First-principles data

When monoclinic TlInTi₂O₇ in C2 is calculated with DFT-PBEsol, the theoretical band gap is 2.16 eV.
When rhombohedral CdB₂SiO₆ in R3̄ is calculated with B1WC, the theoretical band gap is 5.83 eV.
When cubic KBaP in F4̄3m is calculated with DD-r2SCANH, the theoretical band gap is 2.30 eV.
When trigonal Rh₂In₃ in P3̄m1 (at 16 GPa) is calculated with DFT-HSE06, the theoretical band gap is 0.00 eV.
We ran HSE06+D3(BJ) on pyrophyllite dehydroxylate (Al₂Si₄O₁₁) and found that its theoretical band gap is 6.18 eV.
We ran DFT-PBEsol on orthorhombic Cd₃SeTe₂ in Imm2 and found that its theoretical band gap is 0.47 eV.
We ran DFT-r2SCAN on Ta2O5 in Cmmm and found that its theoretical band gap is 2.69 eV. When Ta2O5 (phase not stated) is measured, the band gap is 4.0 eV (approximate).
We ran DD-RSH-CAM on Rb2NiF6 in Fm-3m (on the lattice of Cs2NiF6) and found that its theoretical band gap is 9.05 eV.